## MgRh2As (P4/mmm)
r²SCAN results
lightness (L*): 79
CIELAB a*: 0.00
CIE b*: -5
C*$_{ab}$: 5

## D03 Ta$_{3}$W
r²SCAN results
lightness (L*): 73
CIELAB a*: 0.00
CIE b*: -1
C*$_{ab}$: 1

## ZrCu$_{6}$Zn$_{6}$ (Immm)
r²SCAN results
lightness (L*): 85
CIELAB a*: 1
CIE b*: 10
C*$_{ab}$: 10

## YPd$_{2}$Au$_{6}$ (C2/m)
r²SCAN results
lightness (L*): 78
CIELAB a*: 2
CIE b*: 4
C*$_{ab}$: 5